Compound & Symmetry & System & Theory & Result \\
\hline
monoclinic RbTl$_3$In$_4$Se$_4$ & Cm, monoclinic & - & PBEsol & density 6.697 g/cm³; mean distance to the nearest neighbour 2.888 Å; lattice constant a 7.890 Å; lattice constant b 10.61 Å; lattice constant c 8.941 Å; β of the conventional cell 102.4 ° \\
trigonal indium(I) selenide (In$_2$Se) & P$\bar{3}$m1, trigonal & biaxially strained by -1.5% in the (11$\bar{2}$0) plane, cell otherwise fixed & LDA & density of states within about 0.2 eV of the Fermi level 0.300 states/eV per atom; mean Fermi velocity 9.129 10⁵ m/s; energy relative to the unstrained cell 3.845 meV/atom; mean in-plane stress, positive in tension -1.743 GPa \\
hexagonal TiRuGa & P$\bar{6}$2m, hexagonal & - & r2SCAN & density of states within about 0.2 eV of the Fermi level 0.304 states/eV per atom \\
CaTaNO2 & P4mm & - & PBEsol & energy of formation -2.43 eV per atom \\